Task: estimate the DFT (PBEsol) result for V10MnCuSi4 (I-42m).
Answer: N(E) within ~0.4 eV of EF 0.751 states/eV per atom

Task: estimate the r2SCAN meta-GGA result for Ta4Os2NiPdSn4 (I-4) (-1.5% biaxial strain in the (001) plane) (remark: doubtful).
Answer: hole effective mass mh* harmonically averaged over directions 5.867 m0

Q: What does DFT (PBEsol) give for Cl6LaLi2Rb (R-3)?
A: The stiffness matrix element C33 is 22.18 GPa, the stiffness matrix element C44 is 5.36 GPa, the ν_VRH is 0.296, the polycrystalline longitudinal sound velocity is 3.142 km s⁻¹, the vt (polycrystal) is 1.693 km s⁻¹ and the Debye temperature derived from elastic moduli is 181.0 K.

Task: estimate the DFT-LDA result for N5Ti4 (I4/m).
Answer: N(E) within ~0.2 eV of EF 0.236 states/eV per atom

Task: estimate the SevenNet-0 (machine-learned potential) result for Ca2Sb2SeSr2 (I4/mmm) (remark: without LO-TO splitting).
Answer: highest Γ-point phonon frequency 329 cm-1

Q: What does r²SCAN+D3(BJ) give for Sn4Ta4TeSe3 (I4mm) (+1% biaxial strain in the (001) plane)?
A: The N(E) within ~0.4 eV of EF is 0.387 states/eV per atom, the energy difference ΔE with respect to the unstrained lattice is 2.402 meV per atom and the mean biaxial stress (tension positive) is 1.698 GPa.

Q: What does r2SCAN meta-GGA give for Ga3Pd2Sc6Sn (I4mm)?
A: The heat of formation is -0.73 eV atom⁻¹.

Task: estimate the PET-OMat-S (machine-learned potential) result for GeKP (R3m).
Answer: Voigt–Reuss–Hill shear modulus 22.98 GPa, Hill-averaged Young's modulus 56.03 GPa, stiffness matrix element C11 73.22 GPa, stiffness matrix element C12 16.49 GPa, stiffness matrix element C13 13.72 GPa and stiffness matrix element C33 65.33 GPa

Q: What does r2SCAN meta-GGA give for InNV3 (Pm-3m)?
A: The heat of formation is -0.52 eV atom⁻¹.

Task: estimate the MACE-MPA-0 (machine-learned potential) result for Ag3InO8P2 (C2/m).
Answer: volume 13.4 Å3/atom

Task: estimate the r²SCANh result for BiCa2CdP (Cmc21) (uniaxially strained by -2.25% along [100]).
Answer: calculated smallest direct gap 0.842 eV

Q: What does evGW0@PBEsol give for C6HF2N3O6 (C2) (at 1.5 GPa)?
A: The calculated energy band gap is 5.88 eV.